Computed values

compound & system & theory & remark & result \\
\hline
clean Ru(0001) & reaction [C6H6N]* + Ru(C6H6)(chd) → [C6H6N]Ru(C6H6)* + chd (Ru(C6H6)(chd) = (benzene)(1,3-cyclohexadiene)ruthenium) at a full inhibitor layer of aniline (bound by aniline → C6H6N* + ½ H2; 1.9 per nm²), simulation cell cross-section 1.57 nm² & optB88-vdW//r²SCAN+rVV10 & not checked against measurements; from a constrained structure, not a true saddle; the true top may be higher & saddle-point energy relative to the isolated reactants 0.47 eV; activation energy from the adsorbed state 1.57 eV \\
gaseous Zr(NMe2)3 & name: tris(dimethylamido)zirconium & PBE0-D3(BJ)//ωB97X-D3(BJ) & not checked against measurements; more diffuse functions might bind the anion more & adiabatic electron affinity E$_{ea}$ 0.08 eV; VDE (anion) 0.04 eV \\
amorphous InGaZnO4 & O atom (bonded to 3 In and 1 Zn; 3.20 Å from the defect) at an O vacancy holding one H (charge -1; as H on metal; the missing O was bonded to 2 In, 1 Ga and 1 Zn; nearest metals In at 1.6 Å, In at 2.0 Å, Zn at 2.2 Å, Ga at 3.3 Å and Ga at 3.4 Å) & r²SCAN & not checked against measurements; a learned potential made the glass; metals trap two of the electrons, and in HSE06 such forms are almost never as stable as charge +1; without the cell's charged background, about 0.2 eV higher per unit of positive charge; with the core hole its sign may differ & initial-state ΔBE(O 1s) vs. the O mean in the defect-free film -0.49 eV; O 1s BE shift (initial state only, same atom, defective minus pristine) -0.17 eV \\
free pair of neutral boron and iridium atoms & ΔE = E$_{pair}$ − ΣE_atom, lowest electronic state identified & scalar-relativistic LDA & not checked against measurements & pair interaction energy at an interatomic distance of 0.2 Å 6115.5 eV; pair interaction energy at an interatomic distance of 0.25 Å 3739.5 eV; pair interaction energy at an interatomic distance of 0.3 Å 2446.2 eV; pair interaction energy at an interatomic distance of 0.35 Å 1656.8 eV; pair interaction energy at an interatomic distance of 0.4 Å 1149.4 eV; pair interaction energy at an interatomic distance of 0.45 Å 817.0 eV \\
gas-phase ion-pair dissociation e⁻ + RhHCl$_2$ → RhHCl⁺ (rearranged) + Cl⁻ + e⁻ & - & B2GP-PLYP-D3(BJ)//ωB97X-D3(BJ) & not checked against measurements; a ground state's spin is unsure & 0 K thermochemical limit for the reaction 7.31 eV \\
amorphous SiO2 of ordinary density, built by bond switching & reaction Si-O + HF → Si-F + H-O of one molecule with one Si-O bond, at one 1.64 Å bond picked for a low product, with the attacked Si bonded to 4 O, and the leaving O to 2 Si at an angle of 143° to the bond & r²SCAN on r²SCAN+rVV10 geometries & barely checked against measurements; the glass is a bond-switching model; probably about 0.2 eV too low, to judge by coupled cluster on molecules & energy of the activated complex relative to the free gas and the bare glass 0.70 eV; barrier to reaction from the molecule's energetically most favourable state beside the bond 0.96 eV \\
interstitial C at the 52.2° Σ75 asymmetric GB in bcc Mo with (3 $\bar{4}$ 0)/(2 $\bar{1}$1 10) planes & number 2 of 140 candidate sites, most stable first, ranked by a machine-learned force field, solute areal density 0.67 nm⁻² & LAK + Landauer transport & the same calculation in r2SCAN missed its lab check on pure metals' clean boundaries & excess specific resistance relative to the clean boundary 0.014 fΩ m²; Sharvin-corrected specific resistance 1.01 fΩ m²; ⟨R⟩ for electrons impinging from the (3 $\bar{4}$ 0) grain 53.9 %; ⟨R⟩ for electrons impinging from the (2 $\bar{1}$1 10) grain 53.1 %; Landauer G/A 0.5284 ×10¹⁵ S/m² \\
reaction Rh(C2H4)2(acac)(g) → Rh(s) + CH2CO(g) + 2 C2H4(g) + C2H2(g) + CO(g) + 3/2 H2(g) & acac: acetylacetonate & RPBE//rev-vdW-DF2 & this method missed its lab check, putting depositions too far uphill & reaction energy from total electronic energies 4.78 eV; Δ$_r$G at 200 °C, p$_i$ = 1 bar for every gas 0.10 eV; Δ$_r$G at 300 °C, p$_i$ = 1 bar for every gas -0.73 eV; Δ$_r$G at 400 °C, p$_i$ = 1 bar for every gas -1.56 eV \\
bare rutile TiO2(110) & ordered monolayer of the thiol C12H26S (R-SH → RS* + H*, R = dodecyl, H* on a surface anion) & optB88-vdW on rev-vdW-DF2 geometries & not checked against measurements; sensitive to the slab's thickness; a small difference, which magnifies errors; at one density or more, protons moved, so the layer isn't quite the equation's product & incremental reaction energy per added molecule (2.61 → 3.49 nm⁻², negative if exothermic) -2.4 eV \\
single Y adatom on suspended graphene containing a triple vacancy & - & r²SCAN+rVV10 & not checked against measurements; leaving the opening costs more & trans-sheet penetration energy barrier measured from the as-landed position 0.68 eV \\
Sc$_2$O$_3$ (bixbyite), (111) surface, no adsorbates & top Sc atom (originally bonded to 5 O) carrying 3 HCOO (the surface has 3 H on its O atoms), 1.67 nm^2 surface supercell & r²SCAN+rVV10 & a state may be metastable & QTAIM charge of the Sc atom 2.11 e; sum of the Bader charges of the ligands -2.42 e; Sc atom outward displacement 1.57 Å; shortest Sc–surface bond length 1.90 Å; remaining surface coordination of the Sc atom, ligands excluded 3 \\
4H-SiC(0001) that is otherwise covered with H & reaction CH3* → CH2* + H* (decomposition of an adsorbed fragment; the group's H moves to a surface Si atom that is two bonds from its site) at two neighbouring top atoms (Si-CH3 and bare Si), periodic surface cell, 0.98 nm² & transition-state theory on rev-vdW-DF2//r²SCAN+rVV10 & r2SCAN+rVV10 missed its lab check on barriers & log10(k/s⁻¹) at 1100 °C 8.6; log10(k/s⁻¹) at 1350 °C 9.3; log10(k/s⁻¹) at 1600 °C 9.8 \\